Computed values

- K2FePu3O12 in C2/m: hybrid DFT (HSE06) calculated smallest valence-to-conduction band separation at the same k-point 2.07 eV
- YIn in Cmcm: DFT (r2SCAN) ΔE<sub>f</sub> -0.62 eV atom⁻¹
- TlAsBr<sub>4</sub> in C2/c: r2SCAN+rVV10 avg. Bader charge (Tl) 0.71 e, avg. Bader charge (As) 1.06 e, avg. Bader charge (Br) -0.44 e
- Pb<sub>2</sub>SnGeS<sub>5</sub> in Cmc2<sub>1</sub>: r2SCAN+rVV10 N_3p(E<sub>F</sub>) of S in states/(eV·S atom) 0.039